DFT results

formula  symmetry  experiment  theory  remark  formation enthalpy [eV/atom]
Ti3Ir2NiAl3  P-62m  -  BEEF-vdW  -  -0.77
ScIn4N5  I-4m2  -  DFT (PBEsol)  -  -0.33
HfGeO4  I41/a  -  SevenNet-l3i5 (machine-learned potential)  -  -2.60
Ca5NbO6  C2/m  -  MS-PBEl  -  -2.51
chalcopyrite AgAlS2  -  -  TM  -  -0.73
Na2BiSbSe4  P2/m  -  MACE-MPA-0 (machine-learned potential)  -  -0.70
Ga3Sb3Te4Se2  P-1  -  hybrid DFT (HSE06)  -  -0.16
ZrTe2S  P21/m  -  rVV10  -  -0.86
Ga4PN2Sb  P-4m2  -  PBEsol+D3(BJ)  -  -0.11
CsZn2  Imma  -  r2SCAN+SOC  doubtful: it includes the strain energy of another functional's geometry  0.12
Cs2KNb3O9  P3m1  -  LAK  doubtful: it includes the strain energy of another functional's geometry  -2.73
Ga3AlSb3As  Cm  -  AM05  doubtful: it includes the strain energy of another functional's geometry  -0.15
MoSTe  P-6m2  -  HSE06+D3(BJ)  -  -0.63
TaTiGe2Si2  C2  -  PET-OMAD-S (machine-learned potential)  -  -0.51
NbNi3  P63/mmc  NbNi3 (δ): formation enthalpy -130 kJ/mol  DFT (PBEsol)  -  -0.32
Ca2C  Fm-3m  -  PBEsol+SOC  -  0.29
In2Al2As3P  Pmm2  -  PET-OMat-S (machine-learned potential)  -  -0.36
CuZr2As3  P-4m2  -  hybrid DFT (HSE06)  -  -0.84
scheelite-type YAsO4  -  -  MACE-MPA-0 (machine-learned potential)  -  -2.52
Y2CuAg  Amm2  -  DFT-LDA  doubtful: it includes the strain energy of another functional's geometry  -0.22
SiC3N4  Pm  -  DFT (r2SCAN)  -  0.24
Ag3Cu5  Cmmm  -  hybrid DFT (HSE06)  -  0.08
wurtzite ZnTe  P63mc  ZnTe (F-43m): formation enthalpy -30 kcal/mol (298 K)  DFT (r2SCAN)  -  -0.56
In2GaTe3  P-3m1  -  DFT (PBEsol)  -  -0.26